Simulation summary

CoIn2 (Fm-3m) | GGA-PBEsol | shear modulus 41 GPa | Young's modulus 109 GPa
FeCo5Ga4 (P4/mmm) | r²SCAN | shear modulus 96 GPa | Young's modulus 246 GPa
BaAlSiH (P3m1) | r²SCAN | shear modulus 42 GPa | Young's modulus 99 GPa
NiGeTeO6 (P-31c) | r2SCAN+U | shear modulus 82 GPa | Young's modulus 211 GPa
BaLaF5 (C2/c) | r²SCAN | shear modulus 17 GPa | Young's modulus 47 GPa
CsCl-type cobalt monoaluminide | r²SCAN | shear modulus 137 GPa | Young's modulus 327 GPa [observed: Young's modulus 294 GPa (B2)]
full-Heusler Co2CrAl | r²SCAN | shear modulus 116 GPa | Young's modulus 295 GPa
ordered Mg0.2Cd0.8S (I-4) | r2SCAN+U | shear modulus 18 GPa | Young's modulus 49 GPa